{"formula": "Ti2Ta2VC5", "sg": "I4/mmm", "xc": "r²SCAN", "cell volume per atom [Å^3/atom]": 10.4}
{"formula": "NdAc3Fe4O12", "sg": "P4_2/mmc", "xc": "r²SCAN+U", "cell volume per atom [Å^3/atom]": 12.5}
{"formula": "Mg2PtO4", "sg": "Imma", "xc": "r²SCAN+rVV10", "cell volume per atom [Å^3/atom]": 11.0}
{"formula": "SrCoTeO6", "sg": "P312", "xc": "r²SCAN+U", "cell volume per atom [Å^3/atom]": 13.3}